compound; symmetry; case; functional; result
HfNbGaC; P-3m1; -; GGA-PBEsol; "density of states within about 0.2 eV of the Fermi level 0.289 states/eV per atom; shear modulus (Hill average) 116.5 GPa; Young's modulus (Hill average) 284.1 GPa; elastic constant C11 330.1 GPa; elastic constant C12 88.04 GPa; elastic constant C13 101.1 GPa"
Ba1 Cd1 Mo1 O6 Sr1; F-43m; -; PET-MAD-S 1.6 (machine-learned potential); lowest optical phonon at the zone centre (negative if imaginary) -150.5 cm⁻¹
Ga1 O1 Sc2 Zr1; P4/mmm; -; GGA-PBEsol; "elastic constant C33 226.2 GPa; elastic constant C44 43.38 GPa; Drude plasma energy (mean over directions) 3.716 eV; Drude plasma energy (in the basal plane) 3.758 eV; Drude plasma energy (along c) 3.630 eV; resistivity times mean free path, ρλ (mean over directions) 13.52 10⁻¹⁶ Ω m²"
C2 Ga1 In1 Ta4; P-6m2; -; PET-OMat-S (machine-learned potential); lowest optical phonon at the zone centre (negative if imaginary) 55.41 cm⁻¹
8H-ZnS; P63mc; under biaxial strain of +0.8% in the (11-20) plane; r²SCAN; strain normal to the (11-20) plane -0.628 %
Rb2SrSnS4; I-42m; -; r²SCAN; volume 29.5 Å³/atom
ordered Hf0.5Zr0.5Cu; P4mm; -; PET-OMAD-S (machine-learned potential); bulk modulus 120 GPa
Co4GaAlSn2; Pmmm; -; r²SCAN; formation energy -0.03 eV/atom